Simulation summary

| crystal | symmetry | theory | result |
|---|---|---|---|
| BaAgIn2Sn | Imm2 | DFT-r2SCAN | CIELAB lightness L* 80; color coordinate a* -1; CIELAB b* 1; CIE 1976 a,b chroma 1 |
| spinel Y2CdSe4 | - | DFT-HSE06 | calculated Eg 1.48 eV |
| Ti4WIr3 | I4/mmm | DFT-r2SCAN | shear elastic modulus 84.1 GPa; Young's modulus (Y) 225 GPa; Poisson's ratio 0.34; crystallographic density Dx 13.2 g/cm^3; B 234 GPa; universal anisotropy index A^U 1.1 |
| TaNi4Pd | F-43m | DFT-r2SCAN | first-neighbor distance r(Ni–Ni) 2.33 Å; NN Ni–Pd separation 2.74 Å; NN Ta–Ni separation 2.74 Å |